Computed values

When Al$_5$CuCo (space group No. 8) is calculated with r2SCAN meta-GGA, the theoretical density is 4.385 g/cc, the mean NN distance is 2.532 angstrom, the a is 8.766 angstrom, the lattice parameter b is 2.787 angstrom, the length of lattice vector c is 7.992 angstrom and the conventional unit-cell parameter β is 93.12 °.
When V5Ag (space group Cmmm) is calculated with r2SCAN meta-GGA, the theoretical density is 7.236 g/cc, the mean NN distance is 2.478 angstrom, the a is 4.466 angstrom, the lattice parameter b is 12.28 angstrom, the length of lattice vector c is 3.035 angstrom and the average Ag-site bond length (14 nearest neighbors) is 2.840 angstrom.
When Nb3WS8 (space group C2/m) is calculated with r²SCAN+D3(BJ), the theoretical density is 5.291 g/cc, the mean NN distance is 2.444 angstrom, the a is 11.52 angstrom, the lattice parameter b is 6.656 angstrom, the length of lattice vector c is 8.231 angstrom and the conventional unit-cell parameter β is 134.4 °.
We ran r2SCAN meta-GGA on Sc$_2$Cd$_2$O$_5$ (space group No. 160) and found that its theoretical density is 5.225 g/cc, its mean NN distance is 2.123 angstrom, its a is 3.440 angstrom, its length of lattice vector c is 36.72 angstrom and its average Sc-site bond length (first coordination sphere) is 2.127 angstrom.
We ran HSE06+D3 on H (space group Pa-3) (at 3 GPa) (remark: doubtful: the pseudopotential, basis or grid may have caused an error) and found that its theoretical density is 0.246 g/cc. When H2 (hexagonal, P63/mmc) at ambient pressure is measured, the density is 0.089 g/cm³.
When Ca2Sn2SiP (space group P4mm) is calculated with r2SCAN meta-GGA, the theoretical density is 3.923 g/cc, the mean NN distance is 2.630 angstrom, the a is 4.227 angstrom, the length of lattice vector c is 8.922 angstrom and the average Si-site bond length (first coordination sphere) is 2.481 angstrom.
When In6GaSb2As5 (space group R3m) is calculated with r2SCAN meta-GGA, the theoretical density is 5.538 g/cc, the mean NN distance is 2.631 angstrom, the a is 4.368 angstrom, the length of lattice vector c is 74.97 angstrom and the average Sb-site bond length (4 nearest neighbors) is 2.743 angstrom.
We ran r2SCAN meta-GGA on Mg$_5$S$_2$SeTe$_2$ (space group No. 8) and found that its theoretical density is 3.154 g/cc, its mean NN distance is 2.538 angstrom, its a is 14.21 angstrom, its lattice parameter b is 4.272 angstrom, its length of lattice vector c is 10.44 angstrom and its conventional unit-cell parameter β is 120.3 °.
We ran r2SCAN meta-GGA on MgCd2Ge3As6 (space group C2) and found that its theoretical density is 5.056 g/cc, its mean NN distance is 2.507 angstrom, its a is 13.53 angstrom, its lattice parameter b is 5.720 angstrom, its length of lattice vector c is 8.388 angstrom and its conventional unit-cell parameter β is 112.0 °.
When Zr$_4$B$_2$SbS (space group No. 187) is calculated with r2SCAN meta-GGA, the theoretical density is 6.301 g/cc, the mean NN distance is 2.525 angstrom, the a is 3.527 angstrom, the length of lattice vector c is 13.22 angstrom and the average B-site bond length (6 nearest neighbors) is 2.412 angstrom.
We ran HSE06 hybrid DFT on RuLiF$_6$ (space group No. 149) and found that its theoretical density is 3.727 g/cc, its mean NN distance is 1.885 angstrom, its a is 4.953 angstrom, its length of lattice vector c is 4.656 angstrom and its average Li-site bond length (6 nearest neighbors) is 2.096 angstrom.
When MoSrO$_4$ (space group No. 125) is calculated with DFT (PBEsol), the theoretical density is 4.804 g/cc, the mean NN distance is 1.913 angstrom, the a is 5.841 angstrom, the length of lattice vector c is 5.016 angstrom and the average Mo-site bond length (4 nearest neighbors) is 1.779 angstrom. Experimentally, MoSrO4 (I41/a) has a density of 4.662 g/cm³ (298 K).
We ran HSE06 hybrid DFT on RhTlRb$_2$F$_6$ (space group No. 225) and found that its theoretical density is 5.075 g/cc, its mean NN distance is 2.299 angstrom, its a is 9.186 angstrom and its average Tl-site bond length (6 nearest neighbors) is 2.615 angstrom.
When Ga$_3$AlBa$_2$Se$_8$ (space group No. 6) is calculated with r2SCAN meta-GGA, the theoretical density is 4.616 g/cc, the mean NN distance is 2.545 angstrom, the a is 6.276 angstrom, the lattice parameter b is 11.47 angstrom, the length of lattice vector c is 6.512 angstrom and the conventional unit-cell parameter β is 118.8 °.
When Hg$_3$SbAs$_2$P$_3$ (space group No. 157) is calculated with r²SCAN+D3(BJ), the theoretical density is 6.760 g/cc, the mean NN distance is 2.744 angstrom, the a is 6.058 angstrom, the length of lattice vector c is 7.470 angstrom, the average distance between As and its 3 nearest neighbours is 2.360 angstrom and the average distance between Sb and its 3 nearest neighbours is 2.565 angstrom.
When AlNi (space group No. 198) is calculated with r2SCAN meta-GGA, the theoretical density is 5.938 g/cc, the mean NN distance is 2.389 angstrom, the a is 4.576 angstrom and the average Al-site bond length (7 nearest neighbors) is 2.452 angstrom. In experiments on AlNi (Pm-3m), the density is 5.86 g/cm³.
When CaCuAl6 (space group P4/mmm) is calculated with r2SCAN meta-GGA, the theoretical density is 2.943 g/cc, the mean NN distance is 2.614 angstrom, the a is 4.182 angstrom, the length of lattice vector c is 8.568 angstrom and the average Cu-site bond length (8 nearest neighbors) is 2.516 angstrom.
When Ga$_2$Al$_4$SbAs$_5$ (space group No. 146) is calculated with HSE06 hybrid DFT, the theoretical density is 4.302 g/cc, the mean NN distance is 2.477 angstrom, the a is 7.040 angstrom, the length of lattice vector c is 20.07 angstrom, the average distance between Sb and its 4 nearest neighbours is 2.616 angstrom and the average distance between As and its 4 nearest neighbours is 2.473 angstrom.
When CaLiBr$_3$ (space group No. 161) is calculated with r2SCAN meta-GGA, the theoretical density is 3.399 g/cc, the mean NN distance is 2.719 angstrom, the a is 7.071 angstrom, the length of lattice vector c is 19.41 angstrom and the average distance between Br and its 4 nearest neighbours is 2.847 angstrom.
When BiCdBaBr (space group No. 166) is calculated with r2SCAN meta-GGA, the theoretical density is 6.160 g/cc, the mean NN distance is 3.120 angstrom, the a is 5.043 angstrom, the length of lattice vector c is 39.55 angstrom and the average Cd-site bond length (4 nearest neighbors) is 3.034 angstrom.
We ran r2SCAN meta-GGA on RuW$_4$Ta (space group No. 164) and found that its theoretical density is 17.78 g/cc, its mean NN distance is 2.704 angstrom, its a is 4.495 angstrom, its length of lattice vector c is 5.430 angstrom and its average Ru-site bond length (8 nearest neighbors) is 2.744 angstrom.
When Cd3Mg2Te5 (space group I-4m2) is calculated with r2SCAN meta-GGA, the theoretical density is 4.906 g/cc, the mean NN distance is 2.815 angstrom, the a is 4.619 angstrom, the length of lattice vector c is 32.49 angstrom and the average Mg-site bond length (4 nearest neighbors) is 2.799 angstrom.
We ran r2SCAN meta-GGA on SnHgAg$_2$Te$_4$ (space group No. 121) and found that its theoretical density is 6.382 g/cc, its mean NN distance is 2.791 angstrom, its a is 6.473 angstrom, its length of lattice vector c is 12.98 angstrom and its average Ag-site bond length (4 nearest neighbors) is 2.776 angstrom.
When Bi$_4$Te$_4$I$_3$Cl (space group No. 8) is calculated with r²SCAN+D3(BJ), the theoretical density is 6.482 g/cc, the mean NN distance is 3.075 angstrom, the a is 28.79 angstrom, the lattice parameter b is 4.337 angstrom, the length of lattice vector c is 7.491 angstrom and the conventional unit-cell parameter β is 105.1 °.
We ran r2SCAN meta-GGA on Ba$_3$Br$_2$Cl$_4$ (space group No. 38) and found that its theoretical density is 4.152 g/cc, its mean NN distance is 3.166 angstrom, its a is 4.726 angstrom, its lattice parameter b is 14.70 angstrom, its length of lattice vector c is 8.219 angstrom and its average distance between Br and its 4 nearest neighbours is 3.229 angstrom.
We ran r2SCAN meta-GGA on HgZn5S3Se3 (space group P3m1) and found that its theoretical density is 5.376 g/cc, its mean NN distance is 2.396 angstrom, its a is 3.963 angstrom, its length of lattice vector c is 19.54 angstrom and its average Hg-site bond length (4 nearest neighbors) is 2.530 angstrom.
When ordered Ba$_{0.5}$Sr$_{0.5}$O (space group No. 123) is calculated with r2SCAN meta-GGA, the theoretical density is 5.504 g/cc, the mean NN distance is 2.684 angstrom, the average distance between Ba and its 6 nearest neighbours is 2.686 angstrom and the average distance between Sr and its 6 nearest neighbours is 2.686 angstrom.
When RuV$_2$TiN$_2$ (space group No. 44) is calculated with r2SCAN meta-GGA, the theoretical density is 7.052 g/cc, the mean NN distance is 1.999 angstrom, the a is 3.989 angstrom, the lattice parameter b is 4.195 angstrom, the length of lattice vector c is 7.848 angstrom and the average V-site bond length (3 nearest neighbors) is 1.991 angstrom.
We ran HSE06+D3 on Li$_4$NI (space group No. 129) and found that its theoretical density is 2.258 g/cc, its mean NN distance is 1.958 angstrom, its a is 8.022 angstrom, its length of lattice vector c is 3.855 angstrom and its average Li-site bond length (first coordination sphere) is 1.800 angstrom.
When Co$_2$VTiAs$_2$ (space group No. 115) is calculated with r2SCAN meta-GGA, the theoretical density is 7.161 g/cc, the mean NN distance is 2.397 angstrom, the a is 3.915 angstrom, the length of lattice vector c is 5.546 angstrom and the average As-site bond length (4 nearest neighbors) is 2.399 angstrom.
We ran r2SCAN meta-GGA on ordered Sn$_{0.5}$Si$_{0.5}$O$_2$ (space group No. 88) and found that its theoretical density is 5.990 g/cc, its mean NN distance is 1.723 angstrom, its a is 4.661 angstrom, its length of lattice vector c is 10.76 angstrom and its average Sn-site bond length (8 nearest neighbors) is 2.200 angstrom.
We ran r2SCAN meta-GGA on BiAgTl$_2$Cl$_6$ (space group No. 225) and found that its theoretical density is 5.144 g/cc, its mean NN distance is 2.873 angstrom, its a is 10.66 angstrom and its average Tl-site bond length (12 nearest neighbors) is 3.769 angstrom.